{"formula": "TiCr2Co9", "sg": "#123", "xc": "MACE-MPA-0 (machine-learned potential)", "elastic stiffness c44 [GPa]": 142.5, "isotropic Poisson ratio (VRH)": 0.265, "polycrystalline P-wave velocity [km s⁻¹]": 6.314, "polycrystalline transverse sound velocity [km s⁻¹]": 3.573, "Debye temperature ΘD from the average sound velocity [K]": 529.1}
{"formula": "ordered ZnS0.5Se0.25Te0.25", "sg": "#6", "case": "-2.4% biaxial strain in the (001) plane", "xc": "evGW0@r2SCAN", "computed Eg [eV]": 1.98}
{"formula": "MgIn2SnO6", "sg": "#164", "xc": "r2SCAN+D3(BJ)", "electron effective mass [m₀]": 0.18}
{"formula": "Ca3YPt4", "sg": "I4/mmm", "xc": "DFT (PBEsol)", "lowest q = 0 optical phonon frequency ν_opt (minus sign if imaginary) [cm^-1]": 50.90}